* Mg2Zn3CdO6 (Cm): DFT (PBEsol) volume 13 Å³ per atom